According to PBEsol (partly with r2SCAN force constants) + T-matrix and Boltzmann transport, S on P's site in zinc-blende GaP [F-43m] (charge +1, no free-carrier scattering, 1e20 defects/cm³) (remark: the same calculation in r2SCAN missed its lab check on dopants that give free carriers; the defect's scattering is probably a little low) has a k$_L$ (T = 300 K, boundary scattering length 20 nm) of 7.50 W/mK, a k$_L$ (T = 300 K, boundary scattering length 100 nm) of 18.9 W/mK and a k$_L$ (T = 300 K, boundary scattering length 1000 nm) of 45.1 W/mK.

At the PBEsol (partly with r2SCAN force constants) + T-matrix and Boltzmann transport level, a silver-for-magnesium substitution in B1 magnesium monoxide (defect charge -1, concentration 1e20 cm⁻³, carrier-phonon scattering not included) (remark: the same calculation in r2SCAN missed its lab check on dopants that give free carriers; the defect's scattering is probably a little low) shows a k$_L$ (T = 300 K, boundary scattering length 20 nm) of 16.9 W/mK, a k$_L$ (T = 300 K, boundary scattering length 100 nm) of 25.9 W/mK and a k$_L$ (T = 300 K, boundary scattering length 1000 nm) of 33.1 W/mK.

According to HSE06 (partly with r2SCAN force constants) + T-matrix and Boltzmann transport, a lithium-for-hafnium substitution in m-hafnium(IV) oxide (-3 charge state, 1 × 10²⁰ defects per cm³, excluding scattering by free carriers, isotropic average) (remark: the same calculation in r2SCAN missed its lab check on dopants that give free carriers; the host's anharmonic force constants fit less well than usual; rough, as an atom is too loosely held to be harmonic) has a lattice thermal conductivity κ$_L$ at 300 K in the mass-only approximation for defect scattering of 12.2 W/mK.

At the HSE06 (partly with r2SCAN force constants) + T-matrix and Boltzmann transport level, interstitial sodium in alpha-aluminum(III) oxide (+1 charge state, 1 × 10²⁰ defects per cm³, excluding scattering by free carriers, isotropic average) (remark: the same calculation in r2SCAN missed its lab check on dopants that give free carriers; the defect's scattering is probably a little low) shows a κ$_{lat}$ at 300 K with defect-induced IFC changes alone (defect mass set to zero) of 32.5 W/mK.

According to PBEsol (partly with r2SCAN force constants) + T-matrix and Boltzmann transport, a lithium-for-zinc substitution in wurtzite zinc monoxide [P6$_3$mc] (q = -1, without phonon-carrier scattering, orientational average) (remark: the same calculation in r2SCAN missed its lab check on dopants that give free carriers; the defect's scattering is probably a little low) has a lattice thermal conductivity (LTC) with 1 × 10^17 defects/cm^3 at T = 300 K of 46.4 W/mK, a κ$_{lat}$(300 K) at a defect concentration of 1×10¹⁸ cm⁻³ of 46.3 W/mK, a lattice thermal conductivity (LTC) with 1 × 10^19 defects/cm^3 at T = 300 K of 45.3 W/mK, a phonon thermal conductivity at 300 K and a defect density of 1 × 10²⁰ cm⁻³ of 38.2 W/mK and a lattice thermal conductivity κ$_L$ (300 K, 1e21 defects/cm³) of 19.5 W/mK.

At the HSE06 (partly with r2SCAN force constants) + T-matrix and Boltzmann transport level, an iron-for-silicon substitution in β-trisilicon tetranitride [P6$_3$/m] (charge state -2, 4 unpaired electrons, free-carrier scattering neglected, defect concentration 1 × 10²⁰ cm⁻³, directionally averaged) (remark: the same calculation in r2SCAN missed its lab check on dopants that give free carriers; leaves out scattering by the defect's spin or reorientation; may not be converged in the phonon mesh; this method makes the pure crystal's conductivity far too high) shows a lattice thermal conductivity κ$_L$ at 300 K in the mass-only approximation for defect scattering of 150 W/mK.

According to r2SCAN + T-matrix and Boltzmann transport, a rhenium-for-gallium substitution in ZB gallium monoarsenide (uncharged) (remark: this method missed its lab check) has a lattice thermal conductivity (LTC) with 1 × 10^17 defects/cm^3 at T = 300 K of 42.5 W/mK, a κ$_{lat}$(300 K) at a defect concentration of 1×10¹⁸ cm⁻³ of 42.3 W/mK, a lattice thermal conductivity (LTC) with 1 × 10^19 defects/cm^3 at T = 300 K of 40.4 W/mK, a phonon thermal conductivity at 300 K and a defect density of 1 × 10²⁰ cm⁻³ of 29.9 W/mK and a lattice thermal conductivity κ$_L$ (300 K, 1e21 defects/cm³) of 12.6 W/mK.

According to PBEsol (partly with r2SCAN force constants) + T-matrix and Boltzmann transport, Cu on C's site in C [Fd-3m] (neutral, 3 unpaired electrons, 1e20 defects/cm³) (remark: the same calculation in r2SCAN missed its lab check; leaves out scattering by the defect's spin or reorientation; from a small supercell, whose images affect the defect strongly) has a k$_L$ (T = 300 K, boundary scattering length 20 nm) of 64.8 W/mK, a k$_L$ (T = 300 K, boundary scattering length 100 nm) of 177 W/mK and a k$_L$ (T = 300 K, boundary scattering length 1000 nm) of 338 W/mK.

According to HSE06 (partly with r2SCAN force constants) + T-matrix and Boltzmann transport, a germanium-for-phosphorus substitution in zinc-blende indium monophosphide (defect charge -1, concentration 1e20 cm⁻³, carrier-phonon scattering not included) (remark: the same calculation in r2SCAN missed its lab check on dopants that give free carriers; the defect's scattering is probably a little low) has a k$_L$ (T = 300 K, boundary scattering length 20 nm) of 4.38 W/mK, a k$_L$ (T = 300 K, boundary scattering length 100 nm) of 10.9 W/mK and a k$_L$ (T = 300 K, boundary scattering length 1000 nm) of 24.9 W/mK.

At the PBEsol (partly with r2SCAN force constants) + T-matrix and Boltzmann transport level, H on As's site in zinc-blende InAs [F-43m] (charge +2, H relaxed off the site, like an interstitial beside a vacancy, no free-carrier scattering, 1e20 defects/cm³) (remark: the same calculation in r2SCAN missed its lab check on dopants that give free carriers; the host's gap nearly or wholly closes in this functional) shows a lattice thermal conductivity κ$_L$ at 300 K in the mass-only approximation for defect scattering of 18.0 W/mK.

According to r2SCAN + T-matrix and Boltzmann transport, an antimony substitutional in c-elemental silicon (defect charge +1, concentration 1e20 cm⁻³, carrier-phonon scattering not included) (remark: this method missed its lab check on dopants that give free carriers) has a k$_L$ (T = 300 K, boundary scattering length 20 nm) of 13.8 W/mK, a k$_L$ (T = 300 K, boundary scattering length 100 nm) of 26.8 W/mK and a k$_L$ (T = 300 K, boundary scattering length 1000 nm) of 40.9 W/mK.

According to PBEsol (partly with r2SCAN force constants) + T-matrix and Boltzmann transport, Mn on C's site in 3C-SiC [F-43m] (charge +1, 2 unpaired electrons, Mn relaxed off the site, like an interstitial beside a vacancy, no free-carrier scattering, 1e20 defects/cm³) (remark: the same calculation in r2SCAN missed its lab check on dopants that give free carriers; leaves out scattering by the defect's spin or reorientation; may not be converged in the phonon mesh; from a small supercell, whose images affect the defect strongly) has a lattice thermal conductivity κ$_L$ at 300 K in the mass-only approximation for defect scattering of 261 W/mK.